Simulation summary

Calculations on an In atom (with a share of the trapped electrons; neighbours O at 2.13, 2.17 and 2.18 Å; nearest metal In at 2.87 Å; 2.81 Å from the defect) at interstitial H (charge -1; as a hydroxyl; nearest metals Zn at 2.5 Å, Ga at 2.5 Å, In at 2.7 Å, In at 2.8 Å and Ga at 3.0 Å) in amorphous mixed oxide of indium, gallium and zinc in the atomic proportions 3:2:1 with HSE06 on r2SCAN geometries (remark: such values missed their lab check, which had only other elements; a learned potential made the glass; metals trap two of the electrons, and in HSE06 such forms are almost never as stable as charge +1; the sign means little, as η is near 1) yield a C_Q (e²qQ/h) of ¹¹⁵In of -247 MHz and a quadrupole asymmetry parameter η of 0.89.

Calculations on an In atom (bonded to 5 O; 2.97 Å from the defect) at an O vacancy holding one H (charge -1; as H on metal; the missing O was bonded to 1 In, 1 Ga and 2 Zn; nearest metals Ga at 1.2 Å, Ga at 1.7 Å, Ga at 2.8 Å, Zn at 3.0 Å and In at 3.3 Å) in amorphous InGaZnO4 (cooled at 3 K/ps) with r2SCAN (remark: such values missed their lab check, which had only other elements; a learned potential made the glass; it may ionize in a larger cell; metals trap two of the electrons, and in HSE06 such forms are almost never as stable as charge +1) yield a C_Q (e²qQ/h) of ¹¹⁵In of -132 MHz and a quadrupole asymmetry parameter η of 0.28.

Calculations on an In atom (bonded to 6 O; 3.96 Å from the defect) at an O vacancy holding one H (charge +1; as H on metal; the missing O was bonded to 2 In and 1 Ga; nearest metals Ga at 1.9 Å, In at 2.0 Å, In at 2.1 Å, Ga at 3.4 Å and In at 3.6 Å) in amorphous indium-gallium oxide (2:1 In:Ga) with LAK on r2SCAN geometries (remark: such values missed their lab check, which had only other elements; a learned potential made the glass) yield a C_Q (e²qQ/h) of ¹¹⁵In of -236 MHz.

Calculations on an In atom (bonded to 6 O at 2.13 to 2.35 Å) in amorphous In-Ga-Zn oxide (In:Ga:Zn = 3:1:2) (defect-free, quenched sample 2) with r2SCAN with semicore states (remark: such values missed their lab check, which had only other elements; a learned potential made the glass) yield a C_Q (e²qQ/h) of ¹¹⁵In of -159 MHz.

Calculations on an In atom (bonded to 6 O at 2.08 to 2.47 Å) in amorphous mixed oxide of indium, gallium and zinc in the atomic proportions 2:2:1 (no defects, quench #1) with r2SCAN with semicore states (remark: such values missed their lab check, which had only other elements; a learned potential made the glass) yield a C_Q (e²qQ/h) of ¹¹⁵In of -205 MHz.

Calculations on an In atom (bonded to 6 O; 3.72 Å from the defect) at interstitial H (charge -1; as H on metal; nearest metals Ga at 1.5 Å, Ga at 3.0 Å, In at 3.0 Å, Ga at 3.1 Å and Ga at 3.2 Å) in amorphous In-Ga oxide (In:Ga = 3:1) with HSE06 on r2SCAN geometries (remark: such values missed their lab check, which had only other elements; a learned potential made the glass; usually not the lowest form at this charge) yield a C_Q (e²qQ/h) of ¹¹⁵In of -328 MHz.

With r2SCAN, we obtain for an In atom (bonded to 6 O; 2.56 Å from the defect) at interstitial H (charge -1; as a hydroxyl; nearest metals In at 2.3 Å, Zn at 2.4 Å, In at 2.6 Å, In at 2.7 Å and In at 3.4 Å) in amorphous In-Ga-Zn oxide (In:Ga:Zn = 4:1:1) (remark: such values missed their lab check, which had only other elements; a learned potential made the glass; it may ionize in a larger cell; metals trap two of the electrons, and in HSE06 such forms are almost never as stable as charge +1; includes a lasting rearrangement of the glass; the sign means little, as η is near 1) a C_Q (e²qQ/h) of ¹¹⁵In of 235 MHz and a quadrupole asymmetry parameter η of 0.90.

Calculations on an In atom (with a share of the trapped electrons; neighbours O at 2.10, 2.14, 2.21 and 2.57 Å; nearest metal Ga at 2.67 Å; 1.56 Å from the defect) at an O vacancy holding one H (charge -1; as H on metal; the missing O was bonded to 1 In and 2 Ga; nearest metals Ga at 1.5 Å, In at 1.6 Å, Ga at 2.3 Å, Ga at 3.3 Å and Zn at 3.6 Å) in amorphous In-Ga-Zn oxide (In:Ga:Zn = 1:4:1) with HSE06 on r2SCAN geometries (remark: such values missed their lab check, which had only other elements; a learned potential made the glass; metals trap two of the electrons, and in HSE06 such forms are almost never as stable as charge +1) yield a C_Q (e²qQ/h) of ¹¹⁵In of -312 MHz and a quadrupole asymmetry parameter η of 0.43.

With r2SCAN, we obtain for an In atom (bonded to 6 O; to 5 O without the defect; 2.72 Å from the defect) at interstitial H (charge -1; as a hydroxyl; nearest metals Zn at 2.4 Å, Zn at 2.4 Å, In at 2.7 Å, In at 2.7 Å and Ga at 2.7 Å) in amorphous mixed oxide of indium, gallium and zinc in the atomic proportions 5:1:3 (remark: such values missed their lab check, which had only other elements; a learned potential made the glass; it may ionize in a larger cell; metals trap two of the electrons, and in HSE06 such forms are almost never as stable as charge +1; the sign means little, as η is near 1) a C_Q (e²qQ/h) of ¹¹⁵In of 195 MHz and a quadrupole asymmetry parameter η of 0.97.

With LAK on r2SCAN geometries, we obtain for an In atom (bonded to 5 O; 3.90 Å from the defect) at an O vacancy holding two H (charge 0; as two H on metals; the missing O was bonded to 1 In, 1 Ga and 2 Zn; nearest metals In at 1.9 Å, Ga at 2.0 Å, Zn at 2.1 Å, Zn at 2.2 Å and Zn at 3.6 Å) in amorphous In-Ga-Zn oxide (In:Ga:Zn = 2:1:1) (remark: such values missed their lab check, which had only other elements; a learned potential made the glass) a C_Q (e²qQ/h) of ¹¹⁵In of -284 MHz.

With HSE06 on r2SCAN geometries, we obtain for an In atom (bonded to 5 O; 3.51 Å from the defect) at interstitial H (charge -1; as H on metal; nearest metals In at 1.8 Å, In at 2.2 Å, In at 2.8 Å, In at 3.4 Å and In at 3.5 Å) in In2O3 (amorphous) (remark: such values missed their lab check, which had only other elements; a learned potential made the glass; usually not the lowest form at this charge; the sign means little, as η is near 1) a C_Q (e²qQ/h) of ¹¹⁵In of 321 MHz.

With HSE06 on r2SCAN geometries, we obtain for an In atom (bonded to 4 O; to 5 O without the defect; 3.33 Å from the defect) at interstitial H (charge -1; as a hydroxyl; nearest metals In at 2.6 Å, Ga at 2.7 Å, In at 2.7 Å, In at 3.1 Å and Zn at 3.2 Å) in amorphous mixed oxide of indium, gallium and zinc in the atomic proportions 10:1:1 (remark: such values missed their lab check, which had only other elements; a learned potential made the glass; metals trap two of the electrons, and in HSE06 such forms are almost never as stable as charge +1; includes a lasting rearrangement of the glass; the sign means little, as η is near 1) a C_Q (e²qQ/h) of ¹¹⁵In of -263 MHz.